DFT results

[r2SCAN+U] Na2CoTeO6 (space group R3): crystallographic density Dx = 4.63 g/cm3, energy above the lowest-energy combination of other phases = 19 meV atom⁻¹
[r2SCAN] Mg2Ti3Pd17Au6 (space group P-1): crystallographic density Dx = 12.18 g/cm3, energy above the lowest-energy combination of other phases = 26 meV atom⁻¹, cohesive energy = 4.31 eV/atom, N(EF) = 0.44 per eV per atom
[r2SCAN] monoclinic Ti31TmC32 (space group Cm): crystallographic density Dx = 5.05 g/cm3, energy above the lowest-energy combination of other phases = 98 meV atom⁻¹, N(EF) = 0.16 per eV per atom
[r2SCAN+rVV10] CsKAgNbS4 (space group I-4): crystallographic density Dx = 3.55 g/cm3, energy above the lowest-energy combination of other phases = 55 meV atom⁻¹, cohesive energy = 4.12 eV/atom
[r2SCAN] orthorhombic AlGa2ScO6 (space group Pna21): crystallographic density Dx = 4.87 g/cm3, cohesive energy = 5.84 eV/atom
[r2SCAN] α-NbO5P: crystallographic density Dx = 4.00 g/cm3, cohesive energy = 6.12 eV/atom
[r2SCAN] tetragonal AlGa2Hf (space group I4/mmm): crystallographic density Dx = 8.57 g/cm3, cohesive energy = 4.28 eV/atom, N(EF) = 0.261 per eV per atom
[r2SCAN] trigonal Mg9W12O2H2S24Cl16 (space group P3): crystallographic density Dx = 4.64 g/cm3, energy above the lowest-energy combination of other phases = 12 meV atom⁻¹, cohesive energy = 4.72 eV/atom
[r2SCAN] rhombohedral BeMg2B5 (space group R-3m): crystallographic density Dx = 2.61 g/cm3, energy above the lowest-energy combination of other phases = 39 meV atom⁻¹, cohesive energy = 4.88 eV/atom, N(EF) = 0.22 per eV per atom
[r2SCAN+rVV10] rhombohedral Y2Cs2S3 (space group R-3m): crystallographic density Dx = 3.96 g/cm3, energy above the lowest-energy combination of other phases = 53 meV atom⁻¹, cohesive energy = 4.63 eV/atom, N(EF) = 0.37 per eV per atom
[r2SCAN+U] monoclinic Al3CuO6 (space group Cm): crystallographic density Dx = 4.15 g/cm3, energy above the lowest-energy combination of other phases = 89 meV atom⁻¹
[r2SCAN+rVV10] monoclinic MoTi4ZrO13 (space group C2/m): crystallographic density Dx = 4.28 g/cm3, energy above the lowest-energy combination of other phases = 42 meV atom⁻¹, cohesive energy = 6.75 eV/atom
[r2SCAN] tetragonal Os3Ti2Si (space group I4/mmm): crystallographic density Dx = 13.83 g/cm3, energy above the lowest-energy combination of other phases = 6 meV atom⁻¹, cohesive energy = 7.13 eV/atom, N(EF) = 0.04 per eV per atom
[r2SCAN] Ba2BiAlO6 (space group P-3m1): crystallographic density Dx = 7.24 g/cm3, energy above the lowest-energy combination of other phases = 32 meV atom⁻¹, cohesive energy = 5.14 eV/atom
[r2SCAN+rVV10] orthorhombic BiPtK (space group Cmcm): crystallographic density Dx = 8.17 g/cm3, energy above the lowest-energy combination of other phases = 47 meV atom⁻¹, cohesive energy = 3.54 eV/atom, N(EF) = 0.30 per eV per atom
[PBE0] monoclinic TcTa3ThY11O28 (space group P2): crystallographic density Dx = 6.55 g/cm3, energy above the lowest-energy combination of other phases = 4 meV atom⁻¹
[r2SCAN+rVV10] cubic In4AsP3 (space group P-43m): crystallographic density Dx = 4.98 g/cm3, energy above the lowest-energy combination of other phases = 4 meV atom⁻¹, cohesive energy = 3.38 eV/atom
[r2SCAN] trigonal CsHf12B16Bi7 (space group P3m1): crystallographic density Dx = 10.19 g/cm3, energy above the lowest-energy combination of other phases = 42 meV atom⁻¹, cohesive energy = 6.09 eV/atom, N(EF) = 0.18 per eV per atom
[r2SCAN+U] trigonal NiSrTeO6 (space group P312): crystallographic density Dx = 5.17 g/cm3, energy above the lowest-energy combination of other phases = 5 meV atom⁻¹
[r2SCAN+rVV10] trigonal GaMgS2Cl (space group P-3m1): crystallographic density Dx = 3.04 g/cm3, energy above the lowest-energy combination of other phases = 11 meV atom⁻¹, cohesive energy = 3.88 eV/atom
[vdW-DF-cx] hexagonal CuBa5As3 (space group P63/mcm): crystallographic density Dx = 5.48 g/cm3
[r2SCAN] BeIn2SiO6 (space group P21/c): crystallographic density Dx = 5.56 g/cm3, energy above the lowest-energy combination of other phases = 65 meV atom⁻¹, cohesive energy = 5.41 eV/atom
[r2SCAN] triclinic Ti15Zr8GeO47 (space group P1): crystallographic density Dx = 4.99 g/cm3, energy above the lowest-energy combination of other phases = 28 meV atom⁻¹, cohesive energy = 6.95 eV/atom
[HSEsol] tetragonal Ir2ZrSc (space group P4/mmm): crystallographic density Dx = 12.92 g/cm3, energy above the lowest-energy combination of other phases = 52 meV atom⁻¹